DFT results

NaNb2O4 (Pbcm) by DFT-r2SCAN => B_0 105 GPa
CeVN2 (Pmmn) by DFT-r2SCAN => B_0 198 GPa
SrV10O15 (Cmce) by r2SCAN+U => B_0 172 GPa
Fe6GaAl (Cmmm) by DFT-r2SCAN => B_0 172 GPa
FeCo3Al2 (P-3m1) by DFT-r2SCAN => B_0 194 GPa
Cd31Be8RuTe40 (P1) by r2SCAN+rVV10 => B_0 46 GPa
Bi3InTe4 (R-3m) by r2SCAN+rVV10 => B_0 34 GPa
Ba3ZnON2 (P4/mmm) by DFT-r2SCAN => B_0 64 GPa
Fe5Ir4 (I4/mmm) by DFT-r2SCAN => B_0 230 GPa
HfTi3N (Pmn2_1) by DFT-r2SCAN => B_0 143 GPa
LaZrPt (P4/nmm) by DFT-r2SCAN => B_0 91 GPa
VP2O7 (P2_1) by r2SCAN+U => B_0 71 GPa
Ag2HgSnTe2S2 (C2) by r2SCAN+rVV10 => B_0 43 GPa
BaPd3Tl2 (P6mm) by DFT-r2SCAN => B_0 79 GPa
SrEr2O4 (Pnma) by DFT-r2SCAN => B_0 131 GPa
Er2MgCu2 (P4/mbm) by DFT-r2SCAN => B_0 69 GPa
MnRh2O4 (Fd-3m) by r2SCAN+rVV10 => B_0 196 GPa
TiRhCu2 (I4/mmm) by r2SCAN+rVV10 => B_0 195 GPa
HfMoAl (Amm2) by DFT-r2SCAN => B_0 159 GPa
TlZnAsO4 (P2_1) by DFT-r2SCAN => B_0 42 GPa
Ti3NiAl2N (Fd-3m) by DFT-r2SCAN => B_0 177 GPa
CaAg2In (Fm-3m) by DFT-r2SCAN => B_0 62 GPa
SrCdO2 (R-3m) by r2SCAN+rVV10 => B_0 120 GPa
Rb3Br2Cl (P-3m1) by r2SCAN+rVV10 => B_0 21 GPa
Zr2Te3 (R-3) by DFT-r2SCAN => B_0 54 GPa
Cu16CoMo7O32 (P1) by DFT-r2SCAN => B_0 47 GPa
Ag16Hg7PdGe8S32 (P1) by DFT-r2SCAN => B_0 57 GPa
Ag2GeS3 (Cc) by r2SCAN+rVV10 => B_0 43 GPa
elpasolite Cs2NaSmF6 by DFT-r2SCAN => B_0 37 GPa
Ag3PbS4 (I-42m) by r2SCAN+rVV10 => B_0 61 GPa
TmMg7 (I4/mmm) by DFT-r2SCAN => B_0 41 GPa
Nb12WO33 (C2) by DFT-r2SCAN => B_0 170 GPa